formula, space group, system, functional, remark, substitution energy [eV]
Ti₂MoPd, P4/mmm, "substitutional Re impurity at the Mo site, 1 in every 8 substituted", MS-PBEl, -, -0.67
orthorhombic BeSiN2, Pna21, "Mo substituting for Si, 1 in 8", HSE06, -, 4.87
Cs3LaI6, P42/m, "Y substituting for La, 1 in 4", r2SCAN+rVV10, -, 0.31
RbCuC₂, P4₂/mmc, "substitutional N impurity at the C site, 1 in every 16 substituted", r²SCAN, -, -0.62
Pd₃Al, P4/mbm, "substitutional Si impurity at the Al site, 1 in every 8 substituted", SevenNet-l3i5 (machine-learned potential), -, 0.45
VCo₃, Pm3̄m, "substitutional Au impurity at the Co site, 1 in every 24 substituted", MS-PBEl, doubtful: it includes the strain energy of another functional's geometry, 0.95
Pt₅PbSi, P4/mmm, "substitutional As impurity at the Si site, 1 in every 4 substituted", HSE06, -, 1.62
Co₂HfSi₂, I4/mmm, "substitutional Li impurity at the Hf site, 1 in every 5 substituted", PBEsol, -, 2.19